Relaxed structures from a DFT study of these cases:
- bulk wurtzite ZnO; stress-free
- bulk rock-salt TiN; stress-free
- a shorted capacitor of wurtzite ZnO (0001) between N-ended TiN(111) electrodes; 8 cation planes thick, rock-salt TiN strained to fit the film, single domain

They can include metastable forms, forms that only their symmetry keeps from distorting, and reference structures, such as a clean host or a free molecule. Many lattices were held, and may come from another functional. Learned potentials proposed many of the starting structures, and made any amorphous part.

A periodic stack of film and electrode (54 N, 56 O, 45 Ti and 56 Zn atoms), relaxed in r2SCAN+rVV10 with its third lattice vector free:
211
Lattice="-1.6136 8.3847 0 -8.0682 2.7949 0 -0.1807 1.8957 35.5135" pbc="T T T"
Zn -1.708 7.921 0.531
O -1.536 2.575 1.743
O -3.236 5.34 1.691
O -4.901 2.533 1.923
O -6.455 5.297 1.931
O -8.137 8.2 1.9
O -4.806 8.175 1.977
O -1.675 8.153 2.336
Zn -3.22 3.479 2.353
Zn -4.812 6.322 2.394
Zn -8.038 6.313 2.506
Zn -6.428 9.018 2.493
Zn -1.738 0.814 2.62
Zn -6.411 3.499 2.696
Zn -1.726 6.151 2.653
O -3.221 3.483 4.371
O -4.846 6.261 4.435
O -8.072 6.297 4.476
O -6.476 9.068 4.498
O -6.439 3.486 4.633
O -1.653 6.241 4.587
O -3.253 9.131 4.59
Zn -4.788 2.535 5.116
Zn -1.627 2.616 5.145
Zn -3.294 5.303 5.13
Zn -6.454 5.384 5.131
Zn -4.858 8.115 5.088
Zn -1.646 8.141 5.121
Zn -8.065 8.148 5.155
O -4.825 2.55 7.097
O -1.623 2.578 7.115
O -3.25 5.334 7.101
O -6.464 5.36 7.108
O -8.073 8.143 7.125
O -4.851 8.136 7.083
O -1.626 8.141 7.111
Zn -6.454 3.48 7.69
Zn -8.07 6.282 7.747
Zn -4.849 6.287 7.728
Zn -1.633 6.278 7.712
Zn -6.451 9.074 7.722
Zn -3.242 9.081 7.699
Zn -3.237 3.486 7.76
O -6.458 3.485 9.681
O -3.236 3.487 9.726
O -8.074 6.28 9.719
O -4.847 6.282 9.704
O -1.624 6.279 9.694
O -6.46 9.076 9.703
O -3.24 9.077 9.686
Zn -1.62 2.547 10.324
Zn -4.857 2.554 10.324
Zn -6.457 5.341 10.316
Zn -3.233 5.355 10.327
Zn -8.078 8.148 10.318
Zn -4.845 8.145 10.322
Zn -1.621 8.148 10.3
O -1.624 2.548 12.3
O -4.849 2.557 12.303
O -6.466 5.348 12.294
O -3.236 5.35 12.302
O -8.084 8.147 12.3
O -4.849 8.137 12.301
O -1.622 8.147 12.282
Zn -6.468 3.486 12.915
Zn -3.231 3.487 12.919
Zn -8.08 6.28 12.912
Zn -4.853 6.271 12.921
Zn -1.629 6.29 12.918
Zn -6.465 9.074 12.906
Zn -3.233 9.071 12.916
O -6.466 3.49 14.891
O -3.221 3.493 14.898
O -8.087 6.283 14.89
O -4.86 6.26 14.899
O -1.643 6.298 14.897
O -6.468 9.076 14.884
O -3.239 9.07 14.892
Zn -1.62 2.543 15.525
Zn -4.843 2.562 15.484
Zn -6.483 5.349 15.525
Zn -3.24 5.35 15.537
Zn -4.855 8.131 15.485
Zn -8.094 8.152 15.482
Zn -1.621 8.158 15.529
O -1.609 2.507 17.501
O -3.245 5.348 17.524
O -6.525 5.352 17.501
O -4.872 8.108 17.459
O -8.11 8.174 17.456
O -1.603 8.186 17.504
O -6.437 10.943 17.458
Zn -6.472 9.075 18.051
Zn -6.426 3.495 18.165
Zn -3.211 3.452 18.161
Zn -8.119 6.319 18.161
Zn -4.904 6.264 18.16
Zn -1.623 6.326 18.163
Zn -3.261 9.03 18.165
N -2.743 2.575 20.066
N -5.426 3.493 20.064
N -8.087 4.413 20.081
N -3.247 5.346 20.141
N -5.897 6.294 20.067
N -8.621 7.179 20.062
N -3.76 8.158 20.063
N -6.473 9.072 20.065
N -9.167 9.962 20.068
Ti -1.101 2.849 21.039
Ti -6.477 4.738 21.039
Ti -6.999 7.512 21.027
Ti -2.154 8.45 21.038
Ti -4.855 9.396 21.03
Ti -7.559 10.309 21.027
Ti -3.807 3.803 21.065
Ti -1.626 5.629 21.066
Ti -4.298 6.605 21.064
N -2.173 4.096 22.443
N -4.868 5.038 22.444
N -7.549 5.969 22.429
N -2.705 6.901 22.445
N -5.401 7.837 22.434
N -8.083 8.757 22.433
N -3.252 9.694 22.425
N -5.946 10.621 22.434
N -8.626 11.553 22.429
Ti -2.716 2.545 23.676
Ti -5.414 3.478 23.681
Ti -8.103 4.412 23.67
Ti -3.258 5.344 23.69
Ti -5.948 6.279 23.677
Ti -8.632 7.2 23.679
Ti -3.79 8.147 23.674
Ti -6.486 9.071 23.669
Ti -9.17 10.004 23.679
N -1.089 2.858 24.937
N -3.784 3.792 24.926
N -6.475 4.727 24.937
N -1.627 5.657 24.927
N -4.322 6.591 24.926
N -7.011 7.52 24.931
N -2.165 8.455 24.939
N -4.858 9.382 24.932
N -7.548 10.314 24.932
Ti -2.169 4.108 26.174
Ti -4.842 5.038 26.185
Ti -7.539 5.964 26.207
Ti -2.708 6.895 26.181
Ti -5.387 7.826 26.184
Ti -8.078 8.766 26.182
Ti -3.234 9.698 26.203
Ti -5.929 10.633 26.18
Ti -8.614 11.561 26.209
N -2.699 2.549 27.439
N -5.408 3.482 27.446
N -3.243 5.348 27.425
N -5.946 6.273 27.447
N -8.624 7.203 27.445
N -3.776 8.147 27.441
N -6.477 9.07 27.434
N -9.164 10.011 27.446
N -8.088 4.414 27.469
Ti -3.782 3.801 28.676
Ti -1.638 5.655 28.694
Ti -4.323 6.588 28.687
Ti -4.884 9.372 28.741
Ti -1.078 2.853 28.778
Ti -6.481 4.722 28.769
Ti -7.004 7.543 28.786
Ti -2.163 8.463 28.759
Ti -7.526 10.29 28.77
N -5.37 7.803 29.821
N -8.127 8.746 29.84
N -5.912 10.662 29.828
N -2.151 4.096 29.895
N -4.859 5.039 29.884
N -7.537 6.019 29.886
N -2.706 6.907 29.891
N -3.298 9.696 29.864
N -8.585 11.513 29.86
Ti -3.23 5.363 31.309
Ti -4.344 10.838 31.319
Ti -5.973 6.304 31.431
Ti -3.821 8.199 31.42
Ti -9.115 10.038 31.426
Ti -7.088 11.79 31.396
Ti -8.53 7.234 31.464
N -3.767 3.773 32.177
N -1.625 5.636 32.248
N -4.303 6.585 32.228
N -2.201 8.486 32.243
N -6.474 4.731 32.306
N -7.556 10.312 32.344
N -6.981 7.562 32.375
N -4.884 9.457 32.379
N -1.122 2.877 32.556
Ti -9.59 12.683 33.304
Ti -6.393 9 33.584
O -1.447 2.904 33.995
Zn -3.424 3.294 34.015
O -5.268 8.018 34.7
O -8.002 8.392 34.835
O -1.898 8.373 34.837
O -6.525 10.786 34.804
O -3.462 5.177 34.94
O -6.95 5.114 34.995
Zn -3.542 7.211 35.112
Zn -1.602 4.828 35.292
Zn -5.201 4.383 35.492
Zn -6.732 6.995 35.51
Zn -8.313 10.226 35.452
